DFT results

compound & functional & remark & result \\
\hline
single Mn adatom at a square-microfacet (A-type) step on the Ti(0001) surface & RPBE & the same calculation in r2SCAN+rVV10 missed its lab check on barriers; the adatom is metastable, as it's lower once it enters or rearranges the surface; it may sink or react before it hops; functionals disagree on its spin & hopping barrier along the step's foot 0.308 eV; barrier for descending the step by a hop, from its upper edge 0.486 eV; barrier for descending the step by exchange, from its upper edge 0.458 eV \\
isolated Zr adatom at a close-packed step edge of Al(100) & DFT (PBEsol) & the same calculation in r2SCAN+rVV10 missed its lab check on barriers; the adatom is metastable, as it's lower once it enters or rearranges the surface; it may sink or react before it hops & hopping barrier along the step's foot 0.199 eV; barrier for descending the step by a hop, from its upper edge 1.719 eV; barrier for descending the step by exchange, from its upper edge 0.067 eV \\
Al/Zn(0001) (single adatom, B step, triangular microfacet) & DFT (PBEsol) & the same calculation in r2SCAN+rVV10 missed its lab check on barriers; the adatom is metastable, as it's lower once it enters or rearranges the surface & hopping barrier along the step's foot 0.199 eV; barrier for descending the step by a hop, from its upper edge 0.500 eV \\